First-principles data

1. PaCeSi2O8 in I-4m2: DFT (r2SCAN) m*_DOS (electrons) 8.8 mₑ, electron effective density of states (Nc) at room temperature 6.5e+20 cm^-3, energy separation to the next conduction band of the same spin 0.12 eV, E_CBM(opposite spin) − E_CBM 0.33 eV, hole effective mass 44 mₑ, DOS effective mass m*_DOS (holes) 16 mₑ
2. ZnMoO4 in P-1: DFT (r2SCAN) m*_DOS (electrons) 4.8 mₑ, electron effective density of states (Nc) at room temperature 2.6e+20 cm^-3, ΔE to next CB 0.02 eV, hole effective mass 14 mₑ, DOS effective mass m*_DOS (holes) 11 mₑ, effective density of states for holes at room temperature 9e+20 cm^-3